First-principles data

isolated slab with 8 metal-atom layers built from bulk ferroelectric Pca21 ZrO$_2$ in the (101) orientation, polarized along c, with F⁻ adsorbates on the positive surface and fluorine substituted for oxygen on the negative, each at a coverage of 2 per 37 Å² / r2SCAN on r2SCAN+rVV10 geometries (remark: not checked against measurements; includes the effect of the field from its faces' net charge; the bare film is only metastable) / reaction energy ΔE$_r$ of the bare film with HF, releasing H$_2$O, per pair of charges placed on the faces (negative if exothermic): -3.122 eV
a free-standing (001) film of 6 cation layers cut from tetragonal (P42/nmc) HfO2, indexed on a 3.6 × 3.6 × 5.2 Å cell, with 1 × (O replaced by NH) on each face per 25 Å² cell / one-shot HSE06 on r2SCAN+rVV10 orbitals and geometries (remark: not checked against measurements; the bare film is only metastable; it may have no barrier to the lower form; only metastable) / E(products) − E(reactants) per O replaced by NH when the bare slab reacts with NH$_3$ and liberates H$_2$O: 0.961 eV
a free-standing (101) film of 8 cation layers cut from polar orthorhombic (Pca21) Hf0.5Zr0.5O2, polar axis c, Hf and Zr in alternate planes, with 1 × (F⁻ added on the positive face and O replaced by F on the negative face) per 37 Å² cell / r2SCAN on r2SCAN+rVV10 geometries (remark: not checked against measurements; the bare film is only metastable) / reaction energy ΔE$_r$ of the bare film with HF, releasing H$_2$O, per pair of charges placed on the faces (negative if exothermic): -4.182 eV